Calculated properties

When the gas-phase dissociative electron attachment e⁻ + BEtCl2 → BCl2⁻ + C2H5 is calculated with CCSD(T)//ωB97X-D3(BJ) (remark: not checked against measurements), the thermochemical threshold energy at 0 K is 2.95 eV.
When gaseous BCl(OtBu) (name: (tert-butoxo)chloroboron) is calculated with ωB97M-V without VV10//ωB97X-D3(BJ) (remark: not checked against measurements), the mean static electronic polarizability is 12.9 Å³.
When gaseous Sn2(OiPr)2Cl2 in the saturated vapor over solid Sn2(OiPr)2Cl2 (molecular crystal, space group P21/c, 2 formula units per primitive cell) is calculated with r2SCAN+rVV10//rev-vdW-DF2 (remark: the same calculation in rev-vdW-DF2 missed its lab check on differences between like compounds; melting and decomposition are ignored; the molecule's bonding changes as it leaves the crystal), the mole fraction (at the temperature where the vapor pressure is 1 Torr) is 1.
When a Ga atom (bonded to 4 O at 1.80 to 1.86 Å) (the higher in coupling of 2 such) in amorphous ternary oxide containing gallium and zinc in a mole ratio of 1 to 1 (defect-free, melt-quenched sample 1) is calculated with r2SCAN with semicore states (remark: such values missed their lab check; a learned potential made the glass; the sign means little, as η is near 1), the quadrupole coupling C_Q of ⁷¹Ga is -15.2 MHz.
We ran transition-state theory on HSE06-D3(BJ)//r2SCAN+rVV10 on the reaction [C3H7O]* + Mo(CO)6 → [C3H7O]Mo(CO)5* + CO at a full inhibitor layer of isopropanol (bound by iPrOH + OH* → C3H7O* + H2O; 3.6 per nm²) on amorphous Al$_2$O$_3$ with 7.2×10¹⁴ OH/cm² (1.11 nm² supercell, gas pressure 10 Pa) (remark: not checked against measurements; one patch of a glass that a learned potential made; the slab has a lower form; with estimated vibrations) and found that its Arrhenius activation energy of the reaction from the adsorbed state (250 °C) is 1.79 eV, its log10 of the rate constant of the reaction from the adsorbed state in s⁻¹ (250 °C) is -5.0, its log10 of the reverse rate constant in s⁻¹ (250 °C) is 10.3 and its log10 of the reaction probability per collision (250 °C) is -17.9.
We ran binary-encounter-Bethe (BEB) theory on Hartree-Fock orbitals with an ωB97M-V threshold on gaseous HfCl3(dmp) (name: trichloro(3-dimethylaminopropyl)hafnium) (remark: not checked against measurements; Hartree-Fock's electronic state may differ from DFT's) and found that its electron-impact ionization rate coefficient (Maxwellian electrons, kT = 2 eV) is 4.7e-16 m³/s, its electron-impact ionization rate coefficient (Maxwellian electrons, kT = 3 eV) is 4.4e-15 m³/s, its electron-impact ionization rate coefficient (Maxwellian electrons, kT = 5 eV) is 3.2e-14 m³/s and its electron-impact ionization rate coefficient (Maxwellian electrons, kT = 10 eV) is 1.8e-13 m³/s.
When the gas-phase dissociation CCl3I⁺ (in loosely held pieces) → CCl2I⁺ + Cl is calculated with ωB97M-V//ωB97X-D3(BJ) (remark: not checked against measurements), the dissociation energy at 0 K is 1.40 eV.
We ran CCSD(T)//ωB97X-D3(BJ) on the gas-phase dissociative electron attachment e⁻ + SiHMe(OEt)2 → SiH(OEt)2⁻ + CH3 (remark: not checked against measurements) and found that its thermochemical threshold energy at 0 K is 2.71 eV.